First-principles data

| Crystal | Space group | System | Theory | Strain perpendicular to the (001) plane [%] |
|---|---|---|---|---|
| CaAgZnSi2 | I-4m2 | +3% biaxial strain in the (001) plane | r²SCAN | -1.731 |
| Sc2Rb2F4Br3Cl | #107 | biaxial ε_∥ = -4.5%, (001) plane | r²SCAN | 2.495 |
| ordered Ga0.75Al0.25P | #115 | biaxial ε_∥ = -0.75%, (001) plane | r²SCAN | 0.668 |
| Ni2CoFe | #123 | biaxial ε_∥ = +2%, (001) plane | r²SCAN | -1.963 |
| aluminium monoxycarbide | #115 | biaxial ε_∥ = +4.5%, (001) plane | r²SCAN | -6.479 |
| ordered Ta0.5Nb1.5Se | #99 | biaxial ε_∥ = -3%, (001) plane | r2SCAN+D3(BJ) | 2.967 |
| RhFr2F5 | #123 | biaxial ε_∥ = -1%, (001) plane | r²SCAN | 0.280 |
| Ga2InP3 | #119 | biaxial ε_∥ = +1.2%, (001) plane | r²SCAN | -1.119 |
| GaAl3N4 | P-4m2 | -2.4% biaxial strain in the (001) plane | r²SCAN | 2.476 |
| Ga2MgSiN4 | #121 | biaxial ε_∥ = -1.5%, (001) plane | r²SCAN | 1.836 |
| CuAuSrGe2 | #119 | biaxial ε_∥ = +1.5%, (001) plane | GGA-PBEsol | -1.242 |
| GdIr2Si2 | I4/mmm | -2% biaxial strain in the (001) plane | GGA-PBEsol | 1.408 |